DFT results

Within r2SCAN+SOC, the neutral Y vacancy (V$_{Y}$) in Y$_{2}$Pt$_{4}$Al$_{3}$Ge (P$\bar{4}$m2, #115) (30-atom simulation cell) is found to have a density of states within about 0.4 eV of the Fermi energy of 0.436 states/eV per atom. ZrTi$_{3}$N$_{4}$(100) surface (I4/mmm, #139) (6.5 Å thick) was studied in r2SCAN meta-GGA, where its average nearest-neighbor distance equals 2.078 angstrom, its film thickness (nucleus to nucleus) equals 4.533 angstrom and its smallest interatomic separation equals 2.005 angstrom.